Relaxed structures from a DFT study of an N vacancy near the interface of pseudomorphic Al0.5Ga0.5N on GaN(0001)

They can include metastable forms and reference structures, such as a clean host or a free molecule. Learned potentials proposed many of the starting structures, and made any amorphous part.

A periodic cell (Al40Ga120N159, charge -4, net moment 1 μB), relaxed in r2SCAN:
319
Lattice="12.7344 0 0 0 11.0283 0 0 0 25.6158" pbc="T T T"
N 0.006 1.841 0.711
N 3.186 1.839 0.659
N 6.373 1.841 0.712
N 9.554 1.84 0.667
N 1.593 4.597 0.662
N 4.78 4.598 0.712
N 7.962 4.596 0.67
N 11.148 4.599 0.713
N 0 7.355 0.665
N 3.189 7.356 0.715
N 6.37 7.352 0.67
N 9.556 7.356 0.715
N 1.597 10.114 0.712
N 4.777 10.11 0.664
N 7.966 10.112 0.716
N 11.145 10.111 0.665
Ga 1.602 0.926 1.339
Ga 4.773 0.918 1.325
Ga 7.968 0.925 1.342
Ga 11.142 0.918 1.329
Ga 0.01 3.682 1.34
Ga 3.181 3.675 1.325
Ga 6.375 3.681 1.34
Ga 9.55 3.675 1.331
Ga 1.589 6.432 1.327
Ga 4.784 6.437 1.342
Ga 7.957 6.432 1.333
Ga 11.152 6.439 1.343
Ga 3.193 9.197 1.34
Ga 6.365 9.189 1.329
Ga 9.561 9.196 1.343
Ga 12.733 9.19 1.329
N 1.595 0.921 3.29
N 4.774 0.918 3.282
N 7.962 0.92 3.293
N 11.141 0.918 3.284
N 0.002 3.678 3.291
N 3.182 3.675 3.281
N 6.37 3.677 3.292
N 9.549 3.675 3.286
N 1.59 6.432 3.283
N 4.778 6.434 3.293
N 7.958 6.432 3.288
N 11.145 6.435 3.293
N -0.001 9.189 3.284
N 3.187 9.192 3.292
N 6.366 9.189 3.285
N 9.553 9.191 3.294
Ga -0.001 1.838 3.929
Ga 3.185 1.839 3.931
Ga 6.366 1.838 3.929
Ga 9.551 1.839 3.934
Ga 1.593 4.596 3.931
Ga 4.774 4.594 3.929
Ga 7.96 4.595 3.936
Ga 11.141 4.595 3.93
Ga 0.001 7.352 3.933
Ga 3.183 7.351 3.929
Ga 6.368 7.353 3.935
Ga 9.55 7.352 3.933
Ga 1.591 10.109 3.928
Ga 4.777 10.111 3.932
Ga 7.958 10.109 3.931
Ga 11.144 10.11 3.933
N 3.179 1.837 5.885
N 6.362 1.837 5.885
N 9.545 1.837 5.888
N 12.728 1.837 5.884
N 1.588 4.595 5.885
N 4.771 4.593 5.884
N 7.954 4.594 5.889
N 11.136 4.594 5.885
N 3.179 7.35 5.883
N 12.73 7.35 5.886
N 6.363 7.351 5.889
N 9.545 7.351 5.888
N 1.587 10.107 5.883
N 4.772 10.108 5.886
N 7.954 10.108 5.887
N 11.137 10.108 5.886
Ga 1.587 0.917 6.525
Ga 4.771 0.917 6.528
Ga 7.952 0.917 6.531
Ga 11.136 0.917 6.527
Ga 3.179 3.675 6.527
Ga 6.361 3.674 6.531
Ga 9.546 3.675 6.531
Ga 12.729 3.676 6.526
Ga 1.588 6.432 6.529
Ga 4.77 6.43 6.53
Ga 7.954 6.431 6.533
Ga 11.137 6.431 6.53
Ga 3.18 9.188 6.525
Ga 6.363 9.188 6.531
Ga 9.545 9.188 6.531
Ga 12.729 9.188 6.526
N 1.583 0.915 8.48
N 4.769 0.915 8.48
N 7.95 0.915 8.488
N 11.131 0.915 8.48
N 3.177 3.674 8.48
N 6.359 3.671 8.488
N 9.543 3.672 8.487
N 12.727 3.676 8.481
N 1.586 6.43 8.483
N 4.769 6.427 8.486
N 7.952 6.428 8.488
N 11.135 6.429 8.487
N 3.181 9.185 8.48
N 6.361 9.185 8.486
N 9.543 9.186 8.489
N 12.725 9.185 8.478
Ga 3.178 1.836 9.119
Ga 6.356 1.833 9.132
Ga 9.542 1.834 9.127
Ga 12.721 1.837 9.115
Ga 1.587 4.592 9.125
Ga 4.766 4.589 9.131
Ga 7.95 4.59 9.129
Ga 11.133 4.591 9.128
Ga 3.177 7.348 9.127
Ga 6.36 7.347 9.128
Ga 9.542 7.347 9.13
Ga 12.729 7.349 9.124
Ga 1.585 10.1 9.114
Ga 4.769 10.108 9.126
Ga 7.95 10.105 9.13
Ga 11.137 10.107 9.124
N 3.171 1.834 11.065
N 6.347 1.83 11.087
N 9.536 1.834 11.082
N 12.709 1.839 11.063
N 1.583 4.591 11.077
N 4.758 4.585 11.086
N 7.946 4.589 11.085
N 11.125 4.59 11.086
N 3.173 7.345 11.082
N 6.356 7.345 11.082
N 9.536 7.346 11.089
N 12.725 7.349 11.077
N 1.58 10.092 11.062
N 4.767 10.108 11.078
N 7.946 10.103 11.086
N 11.134 10.107 11.078
Ga 1.572 0.91 11.681
Ga 4.749 0.916 11.744
Ga 7.941 0.915 11.724
Ga 11.13 0.917 11.728
Ga 3.167 3.66 11.742
Ga 6.35 3.667 11.728
Ga 9.535 3.669 11.731
Ga 12.726 3.672 11.715
Ga 1.581 6.428 11.727
Ga 4.762 6.422 11.725
Ga 7.944 6.424 11.73
Ga 11.135 6.429 11.719
Ga 3.175 9.187 11.716
Ga 6.353 9.183 11.729
Ga 9.543 9.188 11.717
Ga 12.726 9.187 11.726
N 1.571 0.912 13.601
N 4.712 0.897 13.703
N 7.97 0.929 13.675
N 11.093 0.9 13.69
N 3.13 3.639 13.699
N 0.017 3.694 13.66
N 6.378 3.682 13.676
N 9.504 3.651 13.697
N 1.549 6.421 13.683
N 4.793 6.438 13.675
N 7.919 6.401 13.697
N 11.166 6.447 13.672
N 3.208 9.204 13.66
N 6.333 9.157 13.687
N 9.575 9.202 13.671
N 12.692 9.17 13.686
Ga 0.003 1.835 14.296
Ga 6.331 1.822 14.318
Al 9.533 1.828 14.279
Al 1.575 4.599 14.297
Ga 4.744 4.573 14.316
Al 7.936 4.577 14.282
Ga 11.136 4.588 14.292
Al 6.354 7.336 14.282
Ga 9.542 7.345 14.288
Ga 3.174 7.354 14.294
Al 12.727 7.358 14.279
Ga 1.592 10.121 14.294
Al 4.768 10.098 14.298
Ga 7.948 10.101 14.29
Al 11.137 10.11 14.271
Al 3.098 1.796 14.368
N 9.502 1.806 16.172
N 0.029 1.864 16.238
N 7.903 4.545 16.176
N 1.467 4.7 16.16
N 6.342 7.28 16.173
N 9.57 7.363 16.248
N 12.67 7.379 16.17
N 4.811 9.963 16.161
N 1.632 10.14 16.238
N 7.998 10.11 16.249
N 11.102 10.101 16.164
N 6.363 1.824 16.261
N 4.76 4.586 16.259
N 11.146 4.613 16.25
N 3.206 7.374 16.251
Al 1.847 1.071 16.699
Ga 4.559 0.872 16.79
Al 7.932 0.911 16.803
Ga 11.155 0.927 16.796
Ga 3.028 3.511 16.779
Al 6.316 3.641 16.809
Al 0.016 3.689 16.791
Ga 9.527 3.657 16.802
Al 4.757 6.404 16.802
Ga 7.946 6.395 16.806
Al 11.147 6.441 16.799
Ga 1.562 6.475 16.809
Ga 6.382 9.138 16.812
Ga 0.007 9.232 16.797
Al 3.208 9.213 16.793
Al 9.563 9.193 16.801
N 8.015 0.936 18.702
N 1.671 0.968 18.662
N 0.042 3.714 18.697
N 6.406 3.695 18.709
N 4.82 6.464 18.703
N 11.185 6.462 18.699
N 3.239 9.217 18.7
N 9.601 9.212 18.7
N 11.127 0.908 18.766
N 3.156 3.71 18.846
N 9.524 3.657 18.771
N 1.557 6.444 18.78
N 7.938 6.407 18.774
N 6.363 9.155 18.782
N 12.714 9.193 18.768
N 4.798 0.879 18.856
Ga 0.05 1.848 19.287
Ga 6.388 1.834 19.331
Al 9.563 1.835 19.323
Al 3.224 1.86 19.29
Al 1.597 4.616 19.333
Ga 4.78 4.608 19.328
Al 7.956 4.585 19.328
Ga 11.159 4.601 19.32
Al 6.373 7.343 19.332
Al 0.002 7.373 19.326
Ga 3.198 7.368 19.324
Ga 9.564 7.358 19.326
Al 4.798 10.105 19.339
Ga 7.977 10.115 19.329
Al 11.153 10.119 19.323
Ga 1.626 10.152 19.289
N 3.161 1.824 21.219
N 9.529 1.821 21.221
N 1.549 4.593 21.235
N 7.935 4.577 21.226
N 6.344 7.33 21.229
N 12.701 7.345 21.223
N 4.755 10.073 21.241
N 11.115 10.096 21.22
N 0.046 1.863 21.276
N 6.424 1.866 21.312
N 4.827 4.624 21.31
N 11.178 4.62 21.291
N 3.222 7.374 21.297
N 9.589 7.375 21.294
N 1.636 10.138 21.278
N 8.003 10.131 21.298
Al 1.613 0.932 21.839
Ga 4.778 0.917 21.83
Ga 11.153 0.923 21.843
Al 0.01 3.682 21.849
Ga 3.182 3.678 21.829
Ga 0.006 9.2 21.843
Al 7.977 0.927 21.859
Al 6.382 3.683 21.862
Ga 9.551 3.674 21.852
Ga 1.587 6.439 21.853
Al 4.788 6.439 21.86
Ga 7.96 6.428 21.856
Al 11.155 6.442 21.854
Al 3.194 9.197 21.852
Ga 6.371 9.184 21.859
Al 9.567 9.198 21.855
N 1.635 0.945 23.742
N 0.04 3.699 23.747
N 11.186 6.458 23.749
N 4.75 0.902 23.807
N 8.008 0.941 23.755
N 11.117 0.903 23.808
N 3.155 3.662 23.806
N 6.413 3.702 23.758
N 9.523 3.659 23.814
N 1.562 6.421 23.816
N 7.933 6.416 23.817
N 4.818 6.462 23.756
N 3.223 9.216 23.75
N 6.344 9.171 23.82
N 9.597 9.214 23.751
N 12.707 9.177 23.809
Ga 0.015 1.844 24.376
Al 3.19 1.842 24.374
Ga 6.378 1.842 24.375
Al 9.558 1.839 24.387
Al 1.596 4.597 24.379
Ga 4.784 4.601 24.375
Al 7.963 4.596 24.391
Ga 11.155 4.601 24.38
Al 0.003 7.357 24.385
Ga 3.194 7.361 24.381
Al 6.371 7.353 24.391
Ga 9.563 7.358 24.382
Ga 1.603 10.12 24.376
Al 4.779 10.113 24.381
Ga 7.973 10.115 24.383
Al 11.148 10.113 24.384

A periodic cell (Al40Ga120N159, charge -3), relaxed in r2SCAN:
319
Lattice="12.7344 0 0 0 11.0283 0 0 0 25.6158" pbc="T T T"
N 0.003 1.837 0.713
N 3.183 1.834 0.665
N 6.37 1.836 0.712
N 9.551 1.834 0.669
N 1.591 4.59 0.666
N 4.778 4.592 0.714
N 7.958 4.59 0.668
N 11.146 4.593 0.713
N 0 7.348 0.667
N 3.186 7.349 0.714
N 6.366 7.346 0.669
N 9.554 7.35 0.717
N 1.594 10.108 0.715
N 4.775 10.105 0.667
N 7.963 10.107 0.718
N 11.142 10.105 0.669
Ga 1.599 0.92 1.343
Ga 4.771 0.913 1.33
Ga 7.965 0.92 1.345
Ga 11.139 0.913 1.332
Ga 0.007 3.676 1.344
Ga 3.179 3.669 1.331
Ga 6.373 3.676 1.344
Ga 9.547 3.67 1.332
Ga 1.587 6.427 1.332
Ga 4.781 6.433 1.345
Ga 7.954 6.426 1.333
Ga 11.15 6.433 1.344
Ga 3.19 9.191 1.343
Ga 6.362 9.184 1.332
Ga 9.558 9.191 1.347
Ga 12.73 9.184 1.332
N 1.594 0.923 3.294
N 4.774 0.92 3.285
N 7.962 0.922 3.295
N 11.141 0.92 3.287
N 0.002 3.679 3.294
N 3.182 3.677 3.286
N 6.37 3.679 3.294
N 9.549 3.677 3.287
N 1.59 6.434 3.287
N 4.778 6.437 3.295
N 7.958 6.434 3.287
N 11.145 6.436 3.295
N 3.186 9.194 3.293
N 6.366 9.192 3.287
N 9.553 9.194 3.297
N 12.733 9.192 3.287
Ga -0.001 1.84 3.932
Ga 3.185 1.841 3.935
Ga 6.366 1.839 3.931
Ga 9.552 1.841 3.937
Ga 1.593 4.598 3.935
Ga 4.775 4.597 3.931
Ga 7.96 4.598 3.935
Ga 11.141 4.597 3.932
Ga 0 7.356 3.935
Ga 3.183 7.356 3.931
Ga 6.369 7.356 3.935
Ga 9.55 7.354 3.933
Ga 1.591 10.112 3.932
Ga 4.776 10.113 3.935
Ga 7.958 10.112 3.933
Ga 11.144 10.113 3.938
N 3.181 1.846 5.889
N 6.365 1.844 5.887
N 9.549 1.845 5.891
N 12.731 1.844 5.887
N 1.589 4.603 5.888
N 4.773 4.603 5.886
N 7.957 4.603 5.889
N 11.139 4.603 5.887
N 3.181 7.363 5.886
N 6.366 7.362 5.889
N 9.548 7.36 5.888
N 12.731 7.362 5.889
N 1.589 10.118 5.888
N 4.773 10.118 5.889
N 7.956 10.117 5.89
N 11.14 10.118 5.892
Ga 1.589 0.927 6.53
Ga 4.774 0.928 6.53
Ga 7.956 0.927 6.533
Ga 11.141 0.928 6.534
Ga 3.182 3.685 6.528
Ga 6.366 3.682 6.528
Ga 9.549 3.683 6.531
Ga 12.73 3.682 6.528
Ga 1.59 6.444 6.525
Ga 4.773 6.443 6.525
Ga 7.957 6.441 6.529
Ga 11.14 6.441 6.529
Ga -0.001 9.201 6.532
Ga 3.181 9.201 6.532
Ga 6.364 9.2 6.532
Ga 9.548 9.198 6.531
N 1.59 0.933 8.489
N 4.773 0.933 8.486
N 7.955 0.932 8.493
N 11.141 0.933 8.491
N 3.181 3.691 8.483
N 6.367 3.684 8.485
N 9.548 3.686 8.488
N 12.728 3.685 8.485
N 7.957 6.444 8.486
N 11.14 6.445 8.488
N 1.589 6.452 8.478
N 4.774 6.45 8.48
N 0 9.207 8.489
N 3.182 9.209 8.493
N 6.364 9.207 8.49
N 9.548 9.202 8.491
Ga -0.001 1.848 9.133
Ga 6.36 1.848 9.134
Ga 9.548 1.85 9.13
Ga 3.182 1.853 9.124
Ga 1.584 4.614 9.109
Ga 4.777 4.612 9.112
Ga 7.957 4.606 9.124
Ga 11.138 4.606 9.125
Ga 3.18 7.368 9.12
Ga 6.366 7.368 9.121
Ga 9.546 7.363 9.126
Ga 12.732 7.369 9.12
Ga 1.589 10.127 9.135
Ga 4.774 10.13 9.134
Ga 7.956 10.123 9.13
Ga 11.14 10.124 9.127
N 0 1.848 11.099
N 6.35 1.847 11.098
N 3.18 1.867 11.079
N 9.546 1.85 11.089
N 1.574 4.625 11.057
N 4.782 4.621 11.064
N 7.955 4.608 11.081
N 11.132 4.607 11.086
N 3.177 7.372 11.078
N 6.367 7.374 11.076
N 9.542 7.365 11.087
N 12.727 7.377 11.076
N 1.587 10.138 11.101
N 4.772 10.141 11.095
N 7.953 10.126 11.089
N 11.138 10.129 11.085
Ga 7.948 0.935 11.727
Ga 11.139 0.935 11.735
Ga 1.606 0.951 11.745
Ga 3.176 3.719 11.683
Ga 6.36 3.689 11.716
Ga 9.542 3.687 11.727
Ga 12.731 3.693 11.71
Ga 7.95 6.444 11.723
Ga 11.139 6.448 11.711
Ga 1.583 6.457 11.713
Ga 4.774 6.456 11.705
Ga 3.182 9.21 11.717
Ga 6.361 9.208 11.725
Ga 9.547 9.206 11.716
Ga 12.728 9.211 11.725
Ga 4.75 0.949 11.761
N 3.143 3.754 13.616
N 4.696 0.943 13.749
N 7.974 0.95 13.684
N 11.113 0.917 13.707
N 1.653 0.978 13.726
N 0.024 3.707 13.663
N 6.39 3.7 13.667
N 9.512 3.663 13.695
N 7.923 6.419 13.693
N 1.547 6.455 13.675
N 4.808 6.484 13.656
N 11.169 6.461 13.668
N 3.212 9.226 13.666
N 6.336 9.189 13.687
N 9.58 9.218 13.672
N 12.699 9.196 13.691
Ga 6.337 1.845 14.33
Al 9.54 1.843 14.281
Ga 0.013 1.855 14.309
Al 1.571 4.64 14.259
Ga 4.778 4.63 14.273
Al 7.947 4.593 14.274
Ga 11.138 4.601 14.283
Ga 3.18 7.371 14.281
Al 6.366 7.366 14.273
Ga 9.546 7.358 14.283
Al 12.725 7.374 14.271
Ga 1.599 10.126 14.291
Al 4.769 10.12 14.294
Ga 7.954 10.119 14.289
Al 11.139 10.122 14.275
Al 3.167 1.99 14.354
N 1.483 4.663 16.14
N 9.507 1.801 16.176
N 7.913 4.542 16.169
N 4.814 4.634 16.223
N 11.157 4.593 16.244
N 6.351 7.3 16.166
N 12.671 7.344 16.164
N 3.205 7.356 16.24
N 9.574 7.358 16.246
N 4.794 9.953 16.159
N 1.604 10.069 16.24
N 7.995 10.115 16.249
N 11.101 10.092 16.17
N 0.1 1.832 16.263
N 6.31 1.813 16.276
Ga 3.118 3.572 16.583
Ga 4.495 0.784 16.841
Al 1.753 0.857 16.817
Al 7.915 0.91 16.805
Ga 11.157 0.913 16.805
Al 6.329 3.643 16.796
Al 0.018 3.676 16.79
Ga 9.53 3.653 16.805
Al 4.775 6.425 16.795
Ga 7.947 6.395 16.801
Al 11.141 6.421 16.797
Ga 1.567 6.451 16.802
Ga 6.385 9.145 16.813
Al 3.201 9.175 16.799
Al 9.555 9.187 16.803
Ga 12.71 9.18 16.805
N 1.629 0.924 18.715
N 8.002 0.922 18.7
N 3.146 3.612 18.68
N 0.032 3.685 18.688
N 6.401 3.678 18.695
N 4.811 6.438 18.694
N 11.178 6.44 18.694
N 3.228 9.193 18.703
N 9.591 9.197 18.699
N 4.777 0.857 18.845
N 11.115 0.889 18.767
N 9.518 3.642 18.769
N 1.559 6.406 18.767
N 7.932 6.393 18.767
N 6.351 9.141 18.78
N 12.703 9.159 18.772
Ga 0.016 1.831 19.317
Al 3.202 1.813 19.308
Ga 6.377 1.819 19.324
Al 9.549 1.82 19.324
Al 1.606 4.565 19.284
Ga 4.758 4.564 19.281
Al 7.949 4.572 19.325
Ga 11.152 4.585 19.323
Ga 3.193 7.339 19.326
Al 6.366 7.323 19.331
Ga 9.559 7.341 19.326
Al 12.732 7.336 19.328
Ga 1.609 10.096 19.329
Al 4.788 10.077 19.35
Ga 7.969 10.099 19.333
Al 11.143 10.096 19.33
N 3.151 1.808 21.216
N 9.52 1.804 21.22
N 1.563 4.558 21.194
N 7.926 4.561 21.22
N 6.335 7.312 21.224
N 12.699 7.319 21.221
N 4.745 10.059 21.242
N 11.11 10.078 21.223
N 0.034 1.846 21.288
N 6.41 1.847 21.3
N 4.803 4.596 21.267
N 11.177 4.602 21.288
N 3.216 7.354 21.292
N 9.585 7.359 21.291
N 1.628 10.113 21.294
N 7.995 10.115 21.297
Al 1.602 0.913 21.849
Ga 4.772 0.9 21.84
Al 0.012 3.668 21.845
Ga 3.177 3.657 21.845
Al 6.369 3.667 21.848
Ga 1.586 6.408 21.845
Al 4.78 6.414 21.848
Al 7.967 0.912 21.86
Ga 11.139 0.905 21.855
Ga 9.544 3.658 21.853
Ga 7.953 6.412 21.856
Al 11.149 6.424 21.856
Al 3.19 9.174 21.863
Ga 6.365 9.165 21.863
Al 9.559 9.182 21.859
Ga 12.729 9.174 21.856
N 1.631 0.932 23.746
N 0.041 3.691 23.742
N 6.404 3.692 23.746
N 4.814 6.443 23.745
N 11.181 6.446 23.749
N 4.743 0.89 23.808
N 8 0.931 23.754
N 11.111 0.892 23.814
N 3.15 3.649 23.808
N 9.519 3.648 23.812
N 1.558 6.402 23.807
N 7.928 6.404 23.815
N 3.22 9.2 23.755
N 6.338 9.159 23.82
N 9.591 9.202 23.752
N 12.702 9.162 23.814
Ga 0.01 1.835 24.379
Al 3.184 1.828 24.384
Ga 6.373 1.834 24.377
Al 9.551 1.829 24.391
Al 1.591 4.585 24.387
Ga 4.781 4.589 24.381
Al 7.957 4.585 24.389
Ga 11.151 4.589 24.38
Al 0 7.342 24.388
Ga 3.19 7.343 24.381
Al 6.365 7.34 24.39
Ga 9.559 7.347 24.385
Ga 1.599 10.105 24.383
Al 4.775 10.1 24.387
Ga 7.968 10.104 24.386
Al 11.143 10.1 24.391

A periodic cell (Al40Ga120N159, charge -3), relaxed in r2SCAN:
319
Lattice="12.7344 0 0 0 11.0283 0 0 0 25.6158" pbc="T T T"
N 3.179 1.841 0.665
N 6.365 1.842 0.713
N 9.545 1.84 0.667
N 12.733 1.842 0.716
N 1.586 4.598 0.667
N 4.774 4.599 0.711
N 7.953 4.597 0.667
N 11.14 4.6 0.718
N 3.182 7.358 0.715
N 6.362 7.356 0.666
N 9.549 7.356 0.716
N 12.728 7.355 0.671
N 1.591 10.114 0.714
N 4.771 10.112 0.666
N 7.957 10.114 0.712
N 11.137 10.112 0.669
Ga 1.595 0.926 1.344
Ga 4.766 0.919 1.33
Ga 7.961 0.925 1.344
Ga 11.134 0.919 1.333
Ga 0.003 3.683 1.345
Ga 3.175 3.676 1.329
Ga 6.369 3.682 1.343
Ga 9.541 3.676 1.333
Ga 1.584 6.433 1.332
Ga 4.778 6.439 1.342
Ga 7.95 6.433 1.331
Ga 11.145 6.44 1.347
Ga 3.187 9.197 1.345
Ga 6.359 9.19 1.331
Ga 9.553 9.197 1.344
Ga 12.727 9.191 1.333
N 1.596 0.92 3.294
N 4.775 0.917 3.286
N 7.963 0.92 3.294
N 11.143 0.918 3.287
N 0.004 3.677 3.295
N 3.183 3.674 3.285
N 6.37 3.677 3.293
N 9.551 3.675 3.288
N 1.591 6.431 3.287
N 4.778 6.433 3.293
N 7.959 6.431 3.286
N 11.146 6.434 3.297
N 0 9.189 3.288
N 3.187 9.191 3.295
N 6.367 9.188 3.286
N 9.555 9.191 3.295
Ga 0.002 1.837 3.933
Ga 3.186 1.838 3.935
Ga 6.368 1.837 3.931
Ga 9.555 1.838 3.936
Ga 1.594 4.595 3.937
Ga 4.775 4.594 3.93
Ga 7.962 4.595 3.935
Ga 11.144 4.594 3.934
Ga 0.003 7.352 3.938
Ga 3.184 7.35 3.932
Ga 6.369 7.351 3.934
Ga 9.552 7.351 3.933
Ga 1.593 10.109 3.932
Ga 4.778 10.109 3.935
Ga 7.96 10.107 3.93
Ga 11.146 10.109 3.937
N 0.005 1.835 5.889
N 3.188 1.834 5.889
N 6.372 1.834 5.886
N 9.558 1.834 5.889
N 1.596 4.591 5.891
N 4.778 4.59 5.885
N 7.964 4.591 5.888
N 11.148 4.591 5.89
N 0.006 7.349 5.892
N 3.186 7.346 5.888
N 6.371 7.345 5.888
N 9.555 7.348 5.888
N 1.595 10.106 5.887
N 4.78 10.104 5.888
N 7.964 10.104 5.885
N 11.149 10.106 5.891
Ga 1.597 0.914 6.531
Ga 4.781 0.914 6.527
Ga 7.966 0.913 6.525
Ga 11.151 0.915 6.532
Ga 0.006 3.671 6.536
Ga 3.188 3.672 6.531
Ga 6.37 3.673 6.527
Ga 9.556 3.672 6.53
Ga 1.597 6.427 6.534
Ga 4.779 6.427 6.53
Ga 7.964 6.428 6.529
Ga 11.148 6.429 6.532
Ga 0.007 9.187 6.533
Ga 3.186 9.184 6.528
Ga 6.374 9.183 6.525
Ga 9.557 9.185 6.529
N 1.603 0.911 8.489
N 4.787 0.909 8.483
N 7.974 0.909 8.481
N 11.159 0.912 8.49
N 0.012 3.667 8.497
N 3.193 3.667 8.486
N 6.374 3.672 8.484
N 9.561 3.669 8.486
N 1.601 6.421 8.492
N 4.782 6.421 8.489
N 7.969 6.424 8.485
N 11.153 6.426 8.491
N 0.013 9.184 8.49
N 3.188 9.18 8.485
N 6.381 9.176 8.479
N 9.563 9.181 8.487
Ga 0.015 1.828 9.137
Ga 3.196 1.83 9.124
Ga 6.382 1.832 9.111
Ga 9.566 1.831 9.121
Ga 1.607 4.584 9.137
Ga 4.779 4.583 9.134
Ga 7.968 4.587 9.123
Ga 11.152 4.587 9.129
Ga 0.011 7.346 9.127
Ga 3.191 7.342 9.128
Ga 6.376 7.339 9.122
Ga 9.559 7.343 9.126
Ga 1.602 10.105 9.134
Ga 4.787 10.093 9.109
Ga 7.968 10.098 9.119
Ga 11.155 10.102 9.125
N 0.023 1.825 11.103
N 3.207 1.823 11.079
N 6.392 1.832 11.063
N 9.572 1.83 11.078
N 1.613 4.579 11.098
N 4.772 4.574 11.097
N 7.969 4.584 11.08
N 11.15 4.586 11.09
N 0.013 7.348 11.085
N 3.191 7.338 11.087
N 6.375 7.33 11.079
N 9.556 7.34 11.088
N 1.603 10.11 11.099
N 4.792 10.08 11.057
N 7.968 10.094 11.078
N 11.158 10.101 11.083
Ga 1.627 0.92 11.748
Ga 4.809 0.892 11.682
Ga 7.977 0.907 11.703
Ga 11.158 0.91 11.726
Ga 0.012 3.669 11.722
Ga 6.374 3.664 11.715
Ga 9.557 3.665 11.725
Ga 1.6 6.421 11.729
Ga 4.78 6.413 11.724
Ga 7.965 6.417 11.724
Ga 11.155 6.428 11.717
Ga 0.015 9.186 11.732
Ga 3.197 9.18 11.712
Ga 6.379 9.167 11.714
Ga 9.565 9.181 11.711
Ga 3.193 3.641 11.763
N 4.823 0.844 13.614
N 8.021 0.918 13.654
N 11.131 0.897 13.692
N 1.675 0.95 13.729
N 9.523 3.649 13.695
N 0.034 3.691 13.671
N 6.398 3.681 13.667
N 1.566 6.41 13.69
N 4.804 6.423 13.681
N 7.937 6.396 13.693
N 11.184 6.45 13.674
N 6.362 9.132 13.678
N 3.225 9.198 13.665
N 9.6 9.198 13.667
N 12.723 9.18 13.702
N 3.158 3.597 13.752
Ga 0.018 1.842 14.294
Ga 6.399 1.819 14.272
Al 9.563 1.828 14.27
Al 1.59 4.59 14.297
Ga 4.763 4.562 14.329
Al 7.954 4.577 14.274
Ga 11.146 4.593 14.289
Ga 3.187 7.344 14.29
Al 6.369 7.319 14.276
Ga 9.555 7.344 14.282
Al 0.009 7.358 14.279
Ga 1.619 10.12 14.31
Al 4.806 10.069 14.259
Ga 7.971 10.093 14.275
Al 11.154 10.108 14.273
Al 3.309 1.751 14.36
N 4.791 9.986 16.14
N 6.427 1.844 16.222
N 9.5 1.815 16.164
N 12.696 1.881 16.243
N 7.895 4.56 16.168
N 11.133 4.629 16.25
N 1.45 4.696 16.161
N 6.322 7.278 16.169
N 3.195 7.382 16.248
N 9.565 7.368 16.244
N 12.678 7.395 16.173
N 7.993 10.109 16.237
N 11.1 10.101 16.168
N 4.714 4.545 16.275
N 1.645 10.218 16.265
Ga 4.655 0.918 16.58
Al 7.949 0.909 16.794
Ga 11.109 0.922 16.805
Al 1.613 1.103 16.82
Ga 2.917 3.502 16.835
Al 6.317 3.651 16.794
Ga 9.514 3.667 16.8
Al 12.713 3.708 16.802
Al 4.738 6.389 16.8
Ga 7.939 6.405 16.804
Ga 1.557 6.479 16.814
Al 11.139 6.455 16.8
Ga 6.371 9.142 16.8
Ga 0.004 9.245 16.807
Al 3.201 9.215 16.792
Al 9.554 9.19 16.799
N 4.701 0.92 18.68
N 7.98 0.94 18.692
N 1.61 0.955 18.717
N 0.016 3.717 18.705
N 6.383 3.701 18.693
N 4.798 6.465 18.696
N 11.167 6.468 18.698
N 3.208 9.221 18.69
N 9.58 9.216 18.696
N 11.094 0.912 18.772
N 3.126 3.706 18.84
N 9.501 3.662 18.766
N 1.541 6.445 18.781
N 7.916 6.416 18.769
N 6.331 9.174 18.764
N 12.692 9.194 18.77
Ga 6.331 1.836 19.28
Al 9.526 1.842 19.327
Al 3.17 1.867 19.31
Ga 12.726 1.862 19.331
Al 1.568 4.624 19.348
Ga 4.761 4.611 19.32
Al 7.933 4.591 19.324
Ga 11.131 4.611 19.328
Ga 3.182 7.372 19.326
Al 6.348 7.355 19.324
Ga 9.544 7.363 19.328
Al 12.716 7.373 19.332
Ga 1.595 10.132 19.32
Al 4.759 10.138 19.284
Ga 7.955 10.118 19.323
Al 11.128 10.12 19.331
N 3.141 1.825 21.217
N 9.502 1.826 21.221
N 1.532 4.596 21.241
N 7.911 4.581 21.219
N 6.322 7.34 21.219
N 12.683 7.347 21.225
N 4.732 10.104 21.194
N 11.096 10.099 21.224
N 0.018 1.869 21.295
N 6.383 1.86 21.266
N 4.803 4.626 21.298
N 11.157 4.625 21.294
N 3.207 7.382 21.293
N 9.57 7.379 21.292
N 1.615 10.137 21.291
N 7.982 10.134 21.288
Ga 4.756 0.923 21.845
Al 7.946 0.93 21.846
Ga 3.164 3.683 21.84
Al 6.358 3.681 21.847
Al 3.184 9.207 21.846
Ga 6.344 9.197 21.843
Al 1.59 0.933 21.85
Ga 11.122 0.924 21.856
Ga 9.528 3.679 21.855
Al 12.723 3.691 21.863
Ga 1.572 6.446 21.861
Al 4.771 6.443 21.857
Ga 7.937 6.434 21.854
Al 11.135 6.446 21.86
Al 9.545 9.201 21.858
Ga 12.718 9.199 21.857
N 1.621 0.948 23.747
N 7.986 0.947 23.743
N 6.397 3.7 23.745
N 3.216 9.221 23.744
N 4.734 0.905 23.808
N 11.1 0.906 23.814
N 0.026 3.704 23.756
N 3.141 3.664 23.808
N 9.508 3.662 23.814
N 1.55 6.425 23.818
N 7.917 6.418 23.813
N 4.805 6.463 23.751
N 11.172 6.462 23.753
N 6.324 9.177 23.806
N 9.58 9.218 23.75
N 12.693 9.179 23.815
Al 3.175 1.844 24.384
Ga 6.364 1.846 24.38
Al 9.539 1.842 24.388
Ga 12.733 1.847 24.383
Al 1.583 4.601 24.387
Ga 4.773 4.603 24.376
Al 7.947 4.598 24.388
Ga 11.139 4.605 24.387
Ga 3.184 7.365 24.382
Al 6.357 7.358 24.387
Ga 9.548 7.361 24.384
Al 12.725 7.359 24.393
Ga 1.593 10.121 24.38
Al 4.767 10.115 24.387
Ga 7.956 10.119 24.378
Al 11.133 10.114 24.391
